## decomposition of SiH₄* to SiH₃* + H* over silicon-terminated TaSi₂(101̄2) with preadsorbed bromine (7.9 atoms/nm²), periodic surface cell of 1.53 square nanometres
rev-vdW-DF2 results
remark: the layer has a lower arrangement that the search missed; the surface itself rearranges; the layer rearranges into a higher form than its reference, and a lower one may exist; may include a further rebuilding of the surface; getting through the layer probably has a higher barrier
Si-H separation at the saddle point for the dissociating bond: 2.07 angstrom
TS imaginary mode frequency with a frozen slab (absolute value): 146 cm⁻¹
q_Bader(ads) at the TS: -0.82 e
ZPE correction to Ea,fwd: -0.07 eV

## decomposition of Si₃H₈* to SiH₃SiHSiH₃* + H* over silicon-terminated NbSi₂(101̄2) with preadsorbed fluorine (16.3 atoms/nm²), periodic surface cell of 1.53 square nanometres
rev-vdW-DF2 results
remark: the layer has a lower arrangement that the search missed; the surface itself rearranges; counts from the reactant's rearranged layer; may include a further rebuilding of the surface
Si-H separation at the saddle point for the dissociating bond: 1.86 angstrom
TS imaginary mode frequency with a frozen slab (absolute value): 806 cm⁻¹
q_Bader(ads) at the TS: 0.10 e
ZPE correction to Ea,fwd: -0.06 eV